Computed values

When RbCd2Zn2As3 (P-4m2) is calculated with HSE06 hybrid DFT, the computed min. direct gap is 1.008 eV.